{"compound": "SrPtPdGa2", "space_group": "No. 119", "method": "DFT-HSE06", "density of states within about 0.2 eV of the Fermi level [states/eV per atom]": 0.393}
{"compound": "CoNi2", "space_group": "No. 139", "system": "(001)-plane biaxial strain: +0.5%", "method": "optB88-vdW", "density of states within about 0.2 eV of the Fermi level [states/eV per atom]": 1.062, "mean Fermi velocity [10⁵ m/s]": 3.201, "spin polarisation near the Fermi level [%]": -70.71, "largest spin moment on one atom [μB]": 1.690, "energy relative to the unstrained cell [meV/atom]": 0.468, "mean in-plane stress, positive in tension [GPa]": 1.390}
{"compound": "ScCo3Al2", "space_group": "No. 123", "method": "DFT (LDA)", "density of states within about 0.2 eV of the Fermi level [states/eV per atom]": 0.530}
{"compound": "2H-NbS2", "space_group": "P63/mmc", "system": "+1.2% biaxial strain in the (0001) plane", "method": "LDA (VWN)+SOC", "density of states within about 0.2 eV of the Fermi level [states/eV per atom]": 0.955}
{"compound": "LaAu2Zn2", "space_group": "No. 139", "system": "uniaxially strained by +1.5% along [001]", "method": "DFT-PBEsol", "density of states within about 0.2 eV of the Fermi level [states/eV per atom]": 0.566, "energy relative to the unstrained cell [meV/atom]": 0.305, "uniaxial stress, positive in tension [GPa]": 0.526}
{"compound": "L12 ZnPt3", "space_group": "No. 221", "method": "DFT-HSE06", "density of states within about 0.2 eV of the Fermi level [states/eV per atom]": 0.602, "mean Fermi velocity [10⁵ m/s]": 6.132}
{"compound": "SrLuSb", "space_group": "I4/mmm", "method": "revTPSS", "density of states within about 0.2 eV of the Fermi level [states/eV per atom]": 1.075}
{"compound": "Mg3Zr2", "space_group": "R-3m", "method": "HISS", "density of states within about 0.2 eV of the Fermi level [states/eV per atom]": 0.351}